{"formula": "amorphous form of InGaZnO4", "case": "Ga atom (bonded to 4 O; 3.24 Å from the defect) at an O vacancy holding one H (charge -1; as H on metal; the missing O was bonded to 2 In, 1 Ga and 1 Zn; nearest metals In at 1.6 Å, In at 2.0 Å, Zn at 2.2 Å, Ga at 3.3 Å and Ga at 3.4 Å)", "xc": "r2SCAN meta-GGA", "remark": "not checked against measurements; a learned potential made the glass; metals trap two of the electrons, and in HSE06 such forms are almost never as stable as charge +1; without the cell's charged background, about 0.2 eV higher per unit of positive charge; with the core hole its sign may differ", "ΔEB(Ga 1s, initial state) with respect to the pristine-film Ga average [eV]": -0.10, "initial-state ΔBE(Ga 1s) vs. the same atom without the defect [eV]": 0.16}
{"formula": "amorphous In-Ga-Zn oxide (In:Ga:Zn = 1:3:2)", "case": "Ga atom (bonded to 4 O; 3.26 Å from the defect) at an O vacancy holding one H (charge +1; as H on metal; the missing O was bonded to 2 In and 1 Ga; nearest metals Ga at 1.8 Å, In at 2.1 Å, In at 2.2 Å, Ga at 3.1 Å and Ga at 3.2 Å)", "xc": "r2SCAN meta-GGA", "remark": "not checked against measurements; a learned potential made the glass; without the cell's charged background, about 0.2 eV higher per unit of positive charge; with the core hole its sign may differ", "ΔEB(Ga 1s, initial state) with respect to the pristine-film Ga average [eV]": 0.18, "initial-state ΔBE(Ga 1s) vs. the same atom without the defect [eV]": 0.26}